{"formula": "MnPt3Se8", "sg": "R-3m", "xc": "r2SCAN+rVV10", "electron mass (in the ab plane) [m_e]": 0.55, "electron mass (along c) [m_e]": 0.51}
{"formula": "Lu2Ti2O7", "sg": "C2/m", "xc": "DFT-r2SCAN", "electron mass (at 28° from a) [m_e]": 3.5, "electron mass (at 28° from the normal to the ab plane) [m_e]": 9.5, "electron mass (along b) [m_e]": 14}
{"formula": "KBi(SO4)Cl2", "sg": "P2_12_12_1", "xc": "DFT-r2SCAN", "electron mass (along c) [m_e]": 1.9, "electron mass (along a) [m_e]": 2.7, "electron mass (along b) [m_e]": 5.0}
{"formula": "KNaAmNbO5", "sg": "P4/nmm", "xc": "DFT-r2SCAN", "electron mass (in the ab plane) [m_e]": 7.8}